As measured, bulk ZnS (4H, P63mc) has a band gap of 3.85 eV. Calculations on the 4H-zinc sulphide (11-20) surface (3.8 Å slab) with HSE06@PBE yield a theoretical E_gap of 4.19 eV.